DFT results

HSE06 predicts that In substituting for Pd in PdAl5 in I4/mcm (1 in 8) (remark: doubtful) has an energy of substitution of 4.2 eV.

PBEsol predicts that the Zn_{Cu} defect in Pt3Cu2Al10 in I4/mmm, no. 139 (sublattice concentration 1/4) has an energy of substitution of 0.5 eV.

LDA predicts that the Li_{Mg} defect (8-fold site) in Mg5Au3 in P63/mcm, no. 193 (sublattice concentration 1/20) (remark: doubtful: it includes the strain energy of another functional's geometry) has an energy of substitution of -0.1 eV.

MS1 predicts that the Bi_{Sb} defect in Al5AsSb4 in I-4, no. 82 (sublattice concentration 1/16) (remark: doubtful: it includes the strain energy of another functional's geometry) has an energy of substitution of 0.6 eV.

r2SCAN predicts that the Bi_{Sb} defect in BaLaSb in I4/mmm, no. 139 (sublattice concentration 1/10) has an energy of substitution of 0.4 eV.

r2SCAN+rVV10 gives the S_{Se} defect in orthorhombic germanium(II) selenide (sublattice concentration 1/16) an energy of substitution of -0.2 eV.

r2SCAN gives the Pt_{Ir} defect in Hf3Ir2CuAl3 in P31m, no. 157 (sublattice concentration 1/6) an energy of substitution of -0.2 eV.

HSE06 predicts that Cr substituting for V in ZrV4Mo in F-43m (1 in 16) has an energy of substitution of 0.7 eV.

HSE06 predicts that Li substituting for Pd in Ti2Pd2Ni2InAl in P-4m2 (1 in 8) (remark: doubtful: it includes the strain energy of another functional's geometry) has an energy of substitution of 1.3 eV.

r2SCAN+D3(BJ)-ATM predicts that the Zr_{Hf} defect in HfAt4 in P-1, no. 2 (sublattice concentration 1/6) (remark: doubtful: it includes the strain energy of another functional's geometry) has an energy of substitution of -0.3 eV.

HSE06 gives the Si_{In} defect in InGa5P6 in R3, no. 146 (sublattice concentration 1/4) (remark: doubtful) an energy of substitution of 1.5 eV.

r2SCAN+rVV10 gives the Co_{Rh} defect in Rh2In9 in P21/c, no. 14 (sublattice concentration 1/8) an energy of substitution of 1.7 eV.